DFT results

When an indium substitutional on aluminum (site 1 of 3) in MnAl6 (space group Cmcm, #63) (site fraction 1/24) is calculated with r2SCAN meta-GGA, the density of electronic states g(E) within roughly 0.4 eV on either side of the Fermi level is 0.319 states/eV per atom. We ran r2SCAN meta-GGA on a (11-20)-oriented surface of YIr2O6 (space group P-31m, #162) (7.8 Å thick film) (remark: not the ground state; doubtful: the cells may differ in a second way, such as a distortion that only some of them made, so their differences needn't come from the stated change) and found that its net magnetic moment μ is 0.11 μB/atom. We ran MACE-MPA-0 (machine-learned potential) on a phosphorus substitutional on tellurium (site 1 of 3) in VPd3Te8 (space group C2/m, #12) (site fraction 1/24) (remark: not the ground state) and found that its substitutional energy is 0.74 eV. When a (110)-oriented surface of Ti6C3N2 (space group C2/m, #12) (8.7 Å thick film) is calculated with DFT (PBEsol), the WF is 2.89 eV. When an indium substitutional on tin in NiCuSn4 (space group P4/mmm, #123) (site fraction 1/16) is calculated with WC, the density of electronic states g(E) within roughly 0.4 eV on either side of the Fermi level is 0.401 states/eV per atom. When a nanosheet of CaPS3 (space group R-3, #148) (2-layer-thick film) is calculated with HISS, the m_e* is 0.57 m0. We ran MACE-MPA-0 (machine-learned potential) on Rb2KNb3O9 (space group P3m1) and found that its ΔE_f is -2.55 eV atom⁻¹. When MgPb4Se5 (space group C2/m, #12) is calculated with MACE-MPA-0 (machine-learned potential), the volume is 28.4 A^3/atom. When the (010) surface of NiWO4 (space group P21/c) (7.0 Å film) is calculated with HSE06 hybrid DFT, the ionization potential (IP) is 8.42 eV. We ran HSE06 hybrid DFT on a (110)-oriented surface of ScHfCo2 (space group P4/mmm, #123) (8.8 Å thick film) and found that its WF is 4.23 eV. When a tungsten substitutional on chromium (site 1 of 2) in AgBiCr2O8 (space group I-4, #82) (site fraction 1/8) is calculated with r2SCAN+rVV10, the calculated max. energy gap near E_F is 1.486 eV and the calculated E_LUMO − E_HOMO is 1.486 eV. We ran PBEsol+DMFT on a (001)-oriented surface of NbO2 (space group P2_1/c, #14) (5.1 Å thick film) and found that its largest long-lived d-shell local moment in the paramagnetic state is 0.042 μB and its maximum short-time (τ = 0) d-shell moment is 1.433 μB.